DFT-PBEsol predicts that the barium strontium ruthenium oxide BaSrRuO$_{4}$ (No. 107) (+2% biaxial strain in the (001) plane, other dimensions held) has a mean distance to the closest neighbouring atom of 2.179 Å, a min. Ru–1NN distance of 1.985 Å and a maximum distance from Ru to its first-shell neighbors of 2.094 Å. DFT-r2SCAN gives the gallium aluminum phosphide GaAlP$_{2}$ (No. 8) (-1.2% uniaxial strain along [010]) a harmonic mean of the directional hole effective masses of 0.370 m0, a strain-induced change in total energy of 1.326 meV per atom and a uniaxial stress (tension positive) of -1.740 GPa. EAM (force field) predicts that TiTa intermetallic (No. 166) has a volume of 18 Å^3/atom. DFT-PBE gives HfZrGeSiO$_{8}$ (No. 82) (+0.8% biaxial strain in the (001) plane) a strain-induced change in total energy of 1.858 meV per atom and an average in-plane normal stress (+ tensile, − compressive) of 3.537 GPa.